- clean (0001) facet of Ru, reaction TiCl4 → TiCl4* (between the inhibitors) at a full inhibitor layer of bis(dimethylamino)dimethylsilane (bound by SiMe2(NMe2)2 → SiC6H17N2* + ½ H2; 1.9 per nm²), 1.57 nm² surface unit cell: optB88-vdW//r²SCAN+rVV10 (remark: not checked against measurements; the adsorbed precursor is ionized, so this holds only at about one per cell; the inhibitors move aside, over an unknown barrier; the top may be a constrained point on the way into the layer) activation energy from the adsorbed state 0.38 eV
- aqueous half-reaction [MoF2(OH)2(H2O)2] + H⁺ + e⁻ ⇌ [MoF2(OH)(H2O)3]: PBE0-D3(BJ)/SMD//B3LYP-D4 with 12 explicit outer waters (remark: the method's mean absolute error on like measurements is 0.19 V) standard electrode potential relative to the standard hydrogen electrode (SHE) 0.00 V
- amorphous In-Ga-Zn oxide (In:Ga:Zn = 5:1:6), In atom (bonded to 5 O; 2.16 Å from the defect) at an O vacancy holding one H (charge -1; as H on metal; the missing O was bonded to 3 In; nearest metals In at 1.9 Å, In at 2.2 Å, In at 2.4 Å, In at 2.5 Å and Ga at 3.6 Å): HSE06 on r²SCAN geometries (remark: such values missed their lab check, which had only other elements; a learned potential made the glass; it may ionize in a larger cell; metals trap two of the electrons, and in HSE06 such forms are almost never as stable as charge +1; includes a lasting rearrangement of the glass) ¹¹⁵In quadrupole coupling C_Q (eQV_zz/h) -215 MHz
- wurtzite Zn₀.₆₇Mg₀.₃₃O doped with Ge (2.08% of cation sites), charge-compensated by cation vacancies (2.08% of cation sites), fully relaxed Zn₃₀Mg₁₆GeO₄₈ supercell, one special quasi-random structure: LDA (remark: not checked against measurements) a lattice parameter 3.211 Å, c 5.110 Å
- bare Mo(110) surface relative to amorphous SiO₂ with 4.1 OH nm⁻², initial uptake of HfCl4 after the inhibitor butanal (100 Pa; a full layer wherever it stays), precursor partial pressure 10 Pa: transition-state theory on optB88-vdW//r²SCAN+rVV10 (no better than guessing on published processes) (remark: r2SCAN+rVV10 missed its lab check on sticking probabilities; first steps on ideal surfaces, not a film's selectivity; one patch of a glass that a learned potential made; the limits are for a further step that takes 1 s or no time; the slab has a lower form; this approach missed its lab check on selectivity; uptake on Mo(110) may be too high) lower limit of the common logarithm of the Mo(110)-to-SiO₂ uptake-rate ratio at 150 °C -19.4, lower limit of the common logarithm of the Mo(110)-to-SiO₂ uptake-rate ratio at 250 °C -18.9, lower limit of the common logarithm of the Mo(110)-to-SiO₂ uptake-rate ratio at 350 °C -18.6, upper limit of log10(R_Mo(110)/R_SiO₂) for uptake at 150 °C -10.0, upper limit of log10(R_Mo(110)/R_SiO₂) for uptake at 250 °C -8.8, upper limit of log10(R_Mo(110)/R_SiO₂) for uptake at 350 °C -7.9
- bare Cu(111), ordered monolayer of C6H6O (R-OH → RO* + ½ H2, R = phenyl), 5.21 molecules per nm², 2 per cell: optB88-vdW on rev-vdW-DF2 geometries (remark: not checked against measurements) grafting energy per molecule from the vapour onto the ungrafted surface (favourable when negative) -0.57 eV
- wurtzite GaN with 4.17% La on the cation sublattice, fully relaxed Ga₄₆La₂N₄₈ supercell, one special quasi-random structure: r2SCAN (remark: not checked against measurements) κ⊥ (static, perpendicular to c, fixed strain) 10.41, static k value along c at fixed strain 11.55
- amorphous In-Ga-Zn oxide (In:Ga:Zn = 3:2:1), O atom (bonded to 3 In; 3.96 Å from the defect) at interstitial H (charge +1; as a hydroxyl; nearest metals In at 2.5 Å, In at 2.7 Å, In at 2.7 Å, In at 2.9 Å and Ga at 2.9 Å): r2SCAN (remark: such values missed their lab check; a learned potential made the glass) ¹⁷O quadrupole coupling C_Q (eQV_zz/h) 3.72 MHz, quadrupolar asymmetry parameter ηQ 0.49